First-principles data

Calculations on tetragonal LaSiTc (P4/nmm, #129) with PBEsol yield a bulk resistivity at room temperature of 72.6 micro-ohm cm.
Calculations on tetragonal CdPbY (I4/mmm, #139) with PBEsol yield a bulk resistivity at room temperature of 19.6 micro-ohm cm.
With PBEsol, we obtain for tetragonal Ag2Sc2Tc (I4/mmm, #139) a bulk resistivity at room temperature of 23.2 micro-ohm cm.
With r2SCAN, we obtain for hexagonal HScSn (P-6m2, #187) a bulk resistivity at room temperature of 24.5 micro-ohm cm.
With r2SCAN, we obtain for hexagonal AsBiSc2 (P63/mmc, #194) a bulk resistivity at room temperature of 28.1 micro-ohm cm.
Calculations on hexagonal OsSb2Zr6 (P-62m, #189) with r2SCAN yield a bulk resistivity at room temperature of 151.3 micro-ohm cm.
With PBEsol, we obtain for rhombohedral AlO2Pt (R-3m, #166) a bulk resistivity at room temperature of 4.6 micro-ohm cm.
Calculations on AcPd3 (Pm-3m) with PBEsol yield a bulk resistivity at room temperature of 6.6 micro-ohm cm.
With r2SCAN, we obtain for cubic MnTa2Tc (Fm-3m, #225) a bulk resistivity at room temperature of 5.2 micro-ohm cm.
With PBEsol, we obtain for orthorhombic Ba3Ge2In2 (Immm, #71) a bulk resistivity at room temperature of 144.3 micro-ohm cm.
With PBEsol, we obtain for tetragonal As2NaRh2 (I4/mmm, #139) a bulk resistivity at room temperature of 44.1 micro-ohm cm.
With r2SCAN, we obtain for ZrReSi (P-62m) a bulk resistivity at room temperature of 46.2 micro-ohm cm.
Calculations on tetragonal ordered PtCd0.5Zn0.5 (P4/mmm, #123) with PBEsol yield a bulk resistivity at room temperature of 3.3 micro-ohm cm.
Calculations on cubic Al2ScY (Fm-3m, #225) with PBEsol yield a bulk resistivity at room temperature of 27.9 micro-ohm cm.
With r2SCAN, we obtain for HfAu (P4/nmm) a bulk resistivity at room temperature of 15.9 micro-ohm cm.
Calculations on NaYPt2As2 (P63/mmc) with PBEsol yield a bulk resistivity at room temperature of 54.4 micro-ohm cm.